Calculated properties

An N atom (in C3H12HfN3; bonded to 2 H and Hf; one of 2 alike) of the adsorbed product of the step N-Hf(NH2)(NEtMe)2* + NH3 → N-Hf(NH2)2(NEtMe)* + HNEtMe (earlier: Hf(NEtMe)4 binds at N-H and loses NEtMe as HNEtMe, then NH3 replaces the grafted group's NEtMe with NH2, releasing HNEtMe) on β-Si3N4 (0001) with surface densities of 6.0 nm⁻² for NH2 and 6.0 nm⁻² for NH (surface coverage 0.67 nm⁻²) was studied in PBEsol ΔSCF on r²SCAN+rVV10 geometries (remark: its lab check passed, but had no case like this; the product may have lower forms), where its N 1s binding energy (referenced to the vacuum level of the adsorbate-free surface, calibrated to one measured line) equals 401.43 eV and its N 1s CLS relative to the substrate component equals 0.88 eV.
An N atom (in a molecule with no bond to the surface; bonded to 2 C; accepting an H bond from O) of intact adsorbed 1,2,4-triazole on amorphous SiO2 with a surface OH density of 4.1 nm⁻² (surface coverage 0.69 nm⁻²) was studied in r²SCAN ΔSCF on r²SCAN+rVV10 geometries (remark: its lab check passed, but had no case like this; one small patch, and a learned potential made the glass; the surface is metastable, as it has a lower form), where its N 1s binding energy (referenced to the vacuum level of the adsorbate-free surface, calibrated to one measured line) equals 405.33 eV.